Lu$_{2}$NiSn$_{6}$ (space group Cmmm, no. 65), r2SCAN structure, axes a < c < b by r2SCAN+SOC -> product ρλ of resistivity and mean free path (constant mean free path, along a) 13.5 ×10⁻¹⁶ Ω m², product ρλ of resistivity and mean free path (constant mean free path, along b) 42.6 ×10⁻¹⁶ Ω m², product ρλ of resistivity and mean free path (constant mean free path, along c) 16.9 ×10⁻¹⁶ Ω m², product ρλ of resistivity and mean free path (constant mean free path, from the conductivity's mean over directions) 19.2 ×10⁻¹⁶ Ω m²
reaction CuCl* → Cu* + Cl* on Al-terminated θ-CuAl2(001) precovered with 15.7 Al per nm², 1.46 nm² cell by optB88-vdW//rev-vdW-DF2 (remark: the same calculation in rev-vdW-DF2 missed its lab check on clean surfaces' barriers; the surface itself rearranges; an adsorbed state may be short-lived) -> reverse activation barrier from the separately adsorbed products 0.46 eV
hydroxylated monoclinic HfO2(-111), with 2.3 terminal OH and 2.3 bridging OH per nm², C atom (bonded to 2 H, C and Si) of intact adsorbed Si(nPr)Cl3, coverage 0.76 per nm² by r2SCAN ΔSCF on r2SCAN+rVV10 geometries (remark: not checked against measurements; at best metastable, as a reacted form is lower) -> core-level C 1s binding-energy shift (relative to C bonded to 2 H, C and Si in gaseous Si(nPr)Cl3) -1.28 eV, initial-state part of the C 1s shift (relative to C bonded to 2 H, C and Si in gaseous Si(nPr)Cl3) -0.32 eV, final-state (screening) part of the C 1s shift (relative to C bonded to 2 H, C and Si in gaseous Si(nPr)Cl3) -0.96 eV
amorphous Al2O3 with 7.2 OH per nm², reaction Mo(CO)6 → Mo(CO)5* + CO at a full inhibitor layer of trichloro(propyl)silane (bound by Si(nPr)Cl3 + H* → SiC3H7Cl2* + HCl; 2.7 per nm²), less one molecule per cell,, 1.11 nm² cell, gas at 10 Pa by transition-state theory on HSE06-D3(BJ)//r2SCAN+rVV10 (remark: not checked against measurements; an unconfirmed saddle; one patch of a glass that a learned potential made; the separated products may be too high; the slab has a lower form; with estimated vibrations) -> log10 of the net rate per site in s⁻¹, ignoring competing reactions (150 °C) -9.1, log10 of the net rate per site in s⁻¹, ignoring competing reactions (250 °C) -7.5, log10 of the net rate per site in s⁻¹, ignoring competing reactions (350 °C) -6.4